First-principles data

Within r2SCAN meta-GGA, the point defect V_Mg⁰ (site 3 of 3) in monoclinic ordered Mg₀.₃₇₅Zn₀.₆₂₅S (space group Pm) (32-atom cell) is found to have a maximum atom-resolved spin moment of 0.388 μB. The (001) surface of CaBi2 (space group Cmcm) (9.0 Å film) was studied in DFT-LDA (remark: doubtful: it includes the strain energy of another functional's geometry), where its surface formation energy equals 0.63 J/m². Within DFT (PBEsol), monoclinic CdAl₂S₄ (space group C2) (remark: doubtful) is found to have a harmonic mean of the directional hole effective masses of 1.962 m0. Within r2SCAN meta-GGA, the (010) surface of Ti3CrN4 (space group C2/m) (5.9 Å film) is found to have a magnetic moment per atom of 0.38 μB per atom. The (112̄0) surface of hexagonal Be₂YN₂Br (space group P6̄m2) (4.7 Å film) was studied in r2SCAN meta-GGA (remark: doubtful: the cells may differ in a second way, such as a distortion that only some of them made, so their differences needn't come from the stated change), where its E_vac − E_CBM equals 2.55 eV. Al4AsSb3 (space group Amm2) was studied in r2SCAN meta-GGA, where its unit-cell parameter a equals 4.285 angstrom, its unit cell dimension b equals 8.571 angstrom and its unit cell dimension c equals 12.11 angstrom. The point defect P_Se in rhombohedral GeSb₂Se₂Te₂ (space group R3̄m) (1 in 8) was studied in DFT (PBEsol), where its energy of substitution equals 0.84 eV. An isolated sheet of tetragonal LaOBiS₂ (1 layer) was studied in PET-OMat-S+D3(BJ) (machine-learned potential), where its cleavage energy E_cl equals 0.65 J/m². The (112̄0) surface of trigonal ordered CdS₀.₅Te₀.₅ (space group P3m1) (6.5 Å film) was studied in DFT-LDA, where its surface formation energy equals 0.34 J/m². monoclinic KEuAu₂Al₂ (space group Cm) was studied in DFT (PBE), where its unit-cell parameter a equals 10.87 angstrom, its unit cell dimension b equals 4.871 angstrom, its unit cell dimension c equals 7.621 angstrom and its conventional-cell β equals 133.7 deg. Within r2SCAN meta-GGA, monoclinic HgMg₃Zn₂S₄Se₂ (space group Cm) is found to have an electron effective mass of 0.21 m0. The (10-10) surface of BaCl2 (space group P-62m) (20.8 Å film) was studied in DFT (PBE) (remark: doubtful: it includes the strain energy of another functional's geometry), where its surface formation energy equals 0.22 J/m². Within SevenNet-l3i5 (machine-learned potential), tetragonal MnReNi₄In₂ (space group P4/mmm) is found to have an average volume per atom of 14.0 A^3/atom. The point defect Geᵢ⁰ in trigonal Sn₃CGe₂ (space group P3m1) (24-atom cell, from the pure elements) was studied in DFT (PBEsol), where its defect formation enthalpy ΔH_f equals 1.28 eV. Within rev-vdW-DF2, the point defect Bi_Ge (site 2 of 2) in trigonal ScGe₂SbTe₅ (space group P3m1) (1 in 8) is found to have a unit-cell parameter a of 4.239 angstrom, a unit cell dimension c of 17.12 angstrom, an average distance from the dopant site to its 6 nearest neighbors of 3.134 angstrom and a relative change in volume per atom of 1.517 %. cubic ordered Mg₂Si₀.₂₅Ge₀.₇₅ (space group Pm3̄m) was studied in DFT-LDA, where its average volume per atom equals 21.0 A^3/atom.